O on N's site in a stack of amorphous HfO2 between TaN(001) electrodes with 4.8 more O per nm², 4.4 Å inside the electrode from interface 1, at a site bonded to 6 Ta, 8.0×10¹³ per cm²
functional: DFT (PBEsol)
remark: one site in one model; not checked against measurements
formation energy with EF at the electrode Fermi level, relative to O2 and N2 molecules: -0.75 eV